DFT results

| crystal | symmetry | case | method | remark | surface energy [J/m²] | experimental value |
|---|---|---|---|---|---|---|
| AlTl2NaF6(110) | Fm-3m, #225 | 11.7 Å film | DFT-PBEsol | - | 0.34 | - |
| HoOF | R-3m | (0001) surface, 18.8 Å film | SevenNet-l3i5 (machine-learned potential) | - | 1.06 | - |
| CrV4Ti(010) | C2/m, #12 | 8.3 Å film | DFT-PBEsol | - | 2.50 | - |
| ilmenite-type TiNiO3(11-20) | - | 5.0 Å film | rigid-ion Morse (force field) | not the ground state | 1.71 | - |
| La3Al2Sn2 | Immm | (010) surface, 4.6 Å film | DFT-PBEsol | - | 1.15 | - |
| Hf2MgO5(001) | Cmcm, #63 | 10.4 Å film | DFT-PBEsol | - | 1.83 | - |
| Ru2GeSi | P21 | (001) surface, 9.5 Å film | DFT (r2SCAN) | - | 2.31 | - |
| Zn2Au2Ni(001) | C2/m, #12 | 15.9 Å film | DFT-PBEsol | - | 0.94 | - |
| CuNiTa(11-20) | P-6m2, #187 | 8.3 Å film | WC | doubtful: it includes the strain energy of another functional's geometry | 2.91 | - |
| GaIn2Sb3(010) | Imm2, #44 | 20.3 Å film | DFT (LDA) | doubtful: it includes the strain energy of another functional's geometry | 0.58 | - |
| IrIn2 | Fm-3m | (110) surface, 4.5 Å film | DFT (r2SCAN) | - | 1.11 | - |
| Sn4Au4Cu3Ag(010) | C2/m, #12 | 19.6 Å film | hybrid DFT (HSE06) | doubtful: it includes the strain energy of another functional's geometry | 0.82 | - |
| Ru2Ir | P-3m1 | (10-10) surface, 7.0 Å film | DFT (r2SCAN) | - | 2.98 | - |
| NiLa3Si3(010) | Imm2, #44 | 6.5 Å film | DFT (LDA) | doubtful: it includes the strain energy of another functional's geometry | 1.50 | - |
| Ni4Pt4CoFe(110) | P4mm, #99 | 5.6 Å film | EAM (force field) | - | 2.38 | - |
| WTa6C7(001) | C2/m, #12 | 13.9 Å film | r2SCAN+SOC | doubtful: it includes the strain energy of another functional's geometry | 2.34 | - |
| Cu2CaS2(11-20) | P-3m1, #164 | 15.4 Å film | DFT-PBEsol | - | 0.68 | - |
| CdO | Pm-3n | (001) surface, 11.4 Å film | DFT (r2SCAN) | - | 0.94 | CdO (Fm-3m): mean surface energy 0.5 J/m² (rough surface enthalpy from heat of dissolution of powder, heat of solution calorimetry) |
| BiIn5Ag2Ni2(11-20) | P3m1, #156 | 6.8 Å film | SevenNet-0 (machine-learned potential) | - | 0.38 | - |
| InGaAs2(110) | Pmc2_1, #26 | 10.7 Å film | DFT (LDA) | doubtful: it includes the strain energy of another functional's geometry | 0.58 | - |
| GaPbIO6 | P312 | (11-20) surface, 10.3 Å film | MACE-MPA-0 (machine-learned potential) | - | 0.78 | - |
| PdPt2B(100) | Cmcm, #63 | 5.1 Å film | r2SCAN+SOC | doubtful: it includes the strain energy of another functional's geometry | 1.71 | - |
| Mo4TaTi(100) | Cmmm, #65 | 6.7 Å film | r2SCAN+SOC | doubtful: it includes the strain energy of another functional's geometry | 2.97 | - |
| ZnInNO | Pmc21 | (010) surface, 17.4 Å film | optB88-vdW | doubtful: it includes the strain energy of another functional's geometry | 1.80 | - |
| delafossite PdCoO2 | R-3m | (11-20) surface, 5.6 Å film | PET-OMat-S (machine-learned potential) | - | 1.28 | - |
| Zn2MgS3(010) | Imm2, #44 | 5.8 Å film | DFT (r2SCAN) | - | 0.57 | - |
| Ca3NiIn3Ge2 | P-62m | (10-10) surface, 6.3 Å film | DFT-PBEsol | - | 1.04 | - |
| In2Au5(001) | C2/c, #15 | 15.0 Å film | DFT-PBEsol | - | 0.99 | - |
| Zr2Ti2C3 | C2/m | (001) surface, 5.3 Å film | r2SCAN+rVV10 | - | 2.41 | - |
| CaSr5(010) | Pmmn, #59 | 18.7 Å film | DFT (r2SCAN) | - | 0.46 | - |
| Ru2Ir2Co | R3m | (11-20) surface, 9.3 Å film | SOGGA | doubtful: it includes the strain energy of another functional's geometry | 3.44 | - |
| ZnV2N(10-10) | P6_3/mmc, #194 | 12.4 Å film | HISS | doubtful: it includes the strain energy of another functional's geometry | 2.65 | - |